Calculations on Ga4AsBi3 in R3m with DFT-HSE06 (remark: doubtful: it includes the strain energy of another functional's geometry) yield an enthalpy of formation of -0.10 eV/atom.

Calculations on ScNbO4 in I4_1/a with DFT-PBEsol yield an enthalpy of formation of -3.15 eV/atom.

Calculations on YAl2BP4 in Imm2 with DFT-HSE06 (remark: doubtful: it includes the strain energy of another functional's geometry) yield an enthalpy of formation of -0.23 eV/atom.

With DFT-PBEsol, we obtain for Ge2Si7C in R3m an enthalpy of formation of 0.21 eV/atom.